Simulation summary

At the BLYP level, a V_K^{0} center in tetragonal potassium tetrachloroplatinate(II) (K2PtCl4) in P4/mmm (28-atom host supercell, chemical potentials taken from the elemental phases) shows a defect formation enthalpy ΔH_f of 4.40 eV.
At the r²SCAN level, a V_Lu^{0} center in monoclinic LuGaO3 in C2/m (30-atom host supercell, chemical potentials taken from the elemental phases) (remark: doubtful: it includes the strain energy of another functional's geometry) shows a defect formation enthalpy ΔH_f of 14.65 eV.
According to PBEsol, a K_Bi^{0} center in cubic KBi2 in Fd-3m (supercell of 24 atoms, under bismuth-rich conditions) (remark: doubtful: the k-mesh, or the interpolation on it, may be too coarse) has a defect formation enthalpy ΔH_f of 1.29 eV.
At the PBE level, a V_O^{0} center in B1 zinc(II) oxide (supercell of 32 atoms, under zinc-rich conditions) shows a defect formation enthalpy ΔH_f of 1.32 eV.
According to PBE+D3, a neutral Al interstitial in GaAlAs2 in P3m1 (under -0.8% of biaxial strain in the (0001) plane, 36-atom cell, from the pure elements) (remark: doubtful: it includes the strain energy of another functional's geometry) has a defect formation enthalpy ΔH_f of 2.17 eV.
According to PET-OMAD-S (machine-learned potential), a V_Ta^{0} center in hexagonal TaWTe4 in P-6m2 (24-atom host supercell, chemical potentials taken from the elemental phases) (remark: doubtful: it includes the strain energy of another functional's geometry) has a defect formation enthalpy ΔH_f of 2.59 eV.
According to vdW-DF-cx, a Se_Sb^{0} center (next to 4 Se and 2 Te) in monoclinic Sb4Se3Te3 in Pm (40-atom host supercell, chemical potentials taken from the elemental phases) (remark: doubtful: it includes the strain energy of another functional's geometry) has a defect formation enthalpy ΔH_f of 1.09 eV.
At the PET-OMAD-S (machine-learned potential) level, a V_Sb^{0} center (site 1 of 2) in monoclinic SnGeSb2Te5 in Cm (36-atom host supercell, chemical potentials taken from the elemental phases) shows a defect formation enthalpy ΔH_f of 0.73 eV.
According to r2SCAN+D3(BJ), a neutral P vacancy (site 3 of 3) in In3GaAl2P6 in P-4m2 (24-atom cell, from the pure elements) (remark: doubtful: it includes the strain energy of another functional's geometry) has a defect formation enthalpy ΔH_f of 3.34 eV.
According to PET-OMAD-S+D3(BJ) (machine-learned potential), a V_Sn^{0} center in rhombohedral SnZnSe2 in R3m (28-atom host supercell, chemical potentials taken from the elemental phases) has a defect formation enthalpy ΔH_f of 1.84 eV.
At the PBE level, a C_Hg^{0} center in tetragonal Ti2HgC2 in P4mm (40-atom host supercell, chemical potentials taken from the elemental phases) shows a defect formation enthalpy ΔH_f of 2.68 eV.
At the PET-OMAD-S (machine-learned potential) level, a V_Pt^{0} center in 1T-platinum diselenide (in-plane strain: +1.5% biaxial, plane: (0001), cell size: 27 atoms, μ_Pt at the Pt-rich limit) (remark: doubtful: it includes the strain energy of another functional's geometry) shows a defect formation enthalpy ΔH_f of 2.03 eV.
At the r²SCAN level, a Si_Ge^{0} center in rhombohedral GeSi9 in R3m (supercell of 40 atoms, under silicon-rich conditions) (remark: doubtful: it includes the strain energy of another functional's geometry) shows a defect formation enthalpy ΔH_f of 0.05 eV.
According to r²SCAN, a Li_i^{0} center in rhombohedral ScInN2 in R-3m (+1.6% biaxial strain in the (0001) plane (cubic {111}), 28-atom supercell, referenced to the pure elements) (remark: doubtful: it includes the strain energy of another functional's geometry) has a defect formation enthalpy ΔH_f of 3.37 eV.
At the LDA level, a B_i^{0} center in trigonal NiCo2Ge2 in P3m1 (30-atom host supercell, chemical potentials taken from the elemental phases) shows a defect formation enthalpy ΔH_f of 0.27 eV.
At the PBE level, a V_Al^{0} center in rhombohedral In2GaAlO6 in R3 (40-atom host supercell, chemical potentials taken from the elemental phases) (remark: doubtful) shows a defect formation enthalpy ΔH_f of 12.11 eV.
According to PBE+D3, a V_As^{0} center in rhombohedral Al4PAsSb2 in R3m (32-atom host supercell, chemical potentials taken from the elemental phases) (remark: doubtful: it includes the strain energy of another functional's geometry) has a defect formation enthalpy ΔH_f of 3.80 eV.
At the LDA level, a neutral S vacancy in wurtzite CdS in P63mc (36-atom cell, Cd-rich) shows a defect formation enthalpy ΔH_f of 1.47 eV.
According to r2SCAN+D3(BJ)-ATM, a V_Sn^{0} center (site 1 of 2) in monoclinic Sn2GeSiO8 in P2 (48-atom host supercell, chemical potentials taken from the elemental phases) has a defect formation enthalpy ΔH_f of 12.09 eV.
At the PBE level, a neutral Ta vacancy in TaNbO5 in Pm (28-atom cell, from the pure elements) shows a defect formation enthalpy ΔH_f of 16.78 eV.
At the r²SCAN level, a V_Hf^{0} center (8-fold site) in tetragonal Hf3TiO8 in I-42m (24-atom host supercell, chemical potentials taken from the elemental phases) (remark: doubtful: it includes the strain energy of another functional's geometry) shows a defect formation enthalpy ΔH_f of 17.63 eV.
According to PET-OMat-S (machine-learned potential), a Cd_Zn^{0} center in monoclinic Cd2MgZnS3Te in Pm (32-atom host supercell, chemical potentials taken from the elemental phases) has a defect formation enthalpy ΔH_f of 0.36 eV.
According to PBE, a V_Rh^{0} center (site 1 of 3) in monoclinic RuRhAl2 in Pm (24-atom host supercell, chemical potentials taken from the elemental phases) has a defect formation enthalpy ΔH_f of 2.64 eV.
According to LAK, a neutral Ge vacancy in Ge3N4 in I-43d (28-atom cell, N-rich) (remark: doubtful: it includes the strain energy of another functional's geometry) has a defect formation enthalpy ΔH_f of 7.41 eV.
According to PBE, a V_Cu^{0} center in fluorite-type Al2Cu (supercell of 48 atoms, under copper-rich conditions) has a defect formation enthalpy ΔH_f of 1.51 eV.
According to PET-OMAD-S (machine-learned potential), a neutral Si vacancy in SiGe in Iba2 (32-atom cell, Si-rich) has a defect formation enthalpy ΔH_f of 1.18 eV.
At the PBE level, a V_Si^{0} center in willemite-II silicon nitride (supercell of 28 atoms, under silicon-rich conditions) (remark: doubtful: it includes the strain energy of another functional's geometry) shows a defect formation enthalpy ΔH_f of 9.85 eV.
At the LAK level, a V_Mo^{0} center in monoclinic TiNbMoSi6 in P2 (36-atom host supercell, chemical potentials taken from the elemental phases) (remark: doubtful: it includes the strain energy of another functional's geometry) shows a defect formation enthalpy ΔH_f of 3.88 eV.
At the r²SCAN level, a C_i^{0} center in hexagonal Re2C in P63/mmc (supercell of 24 atoms, under rhenium-rich conditions) (remark: doubtful: it includes the strain energy of another functional's geometry) shows a defect formation enthalpy ΔH_f of 3.55 eV.
According to PBEsol, a P_In^{0} center in CuPt-ordered InAlP2 in R3m (28-atom host supercell, chemical potentials taken from the elemental phases) has a defect formation enthalpy ΔH_f of 1.75 eV.
At the PET-OMat-S (machine-learned potential) level, a V_N^{0} center in tetragonal In2PN in P-4m2 (32-atom host supercell, chemical potentials taken from the elemental phases) shows a defect formation enthalpy ΔH_f of 0.53 eV.
According to PET-OMAD-S (machine-learned potential), an Ir_Li^{0} center in tetragonal LiIrGa2 in I4/mmm (+1.5% biaxial (001) strain, 32-atom supercell, elemental reference states) has a defect formation enthalpy ΔH_f of 0.14 eV.